When the gas-phase dissociation InCl(OH)2 → In(OH)2 + Cl is calculated with PBE0-D3(BJ)//ωB97X-D3(BJ) (remark: not checked against measurements), the bond cleavage energy at 0 K is 3.69 eV. We ran r2SCAN-D4//ωB97X-D3(BJ) on the gas-phase dissociation ZrH2Cl → ZrH2 + Cl (remark: not checked against measurements; a structure keeps a stray imaginary mode) and found that its bond cleavage energy at 0 K is 5.29 eV.